Computed values

| Formula | System | Theory | Remark | Electronic energy of the quartet relative to the doublet [eV] |
|---|---|---|---|---|
| gaseous ReOCl⁻ | doublet, anion of: chlorooxorhenium | PBE0-D3(BJ)//ωB97X-D3(BJ) | - | 0.26 |
| gaseous CoH(chd)⁺ | doublet, rearranged, cation of: (1,3-cyclohexadiene)hydridocobalt | r²SCAN-D4//ωB97X-D3(BJ) | - | 0.37 |
| gaseous W(CO)2(PH3)⁺ | doublet, cation of: dicarbonyl(phosphine)tungsten | r²SCAN-D4//ωB97X-D3(BJ) | a ground state's spin is unsure | 0.25 |
| gaseous Rh(NH2)2 | name: diamidorhodium | ωB97M-V//ωB97X-D3(BJ) | - | 0.41 |
| gaseous TaS | name: tantalum monosulfide | PBE0-D3(BJ)//ωB97X-D3(BJ) | a ground state's spin is unsure | -0.03 |
| gaseous Ru(OMe)2⁺ | doublet, cation of: dimethoxoruthenium | B2GP-PLYP-D3(BJ)//ωB97X-D3(BJ) | a ground state's spin is unsure | 0.29 |
| gaseous ReH4 | name: rhenium tetrahydride | ωB97M-V//ωB97X-D3(BJ) | - | 0.21 |
| gaseous TaCl2(NMe2)⁻ | doublet, anion of: dichloro(dimethylamido)tantalum | ωB97M-V//ωB97X-D3(BJ) | a ground state's spin is unsure | 0.12 |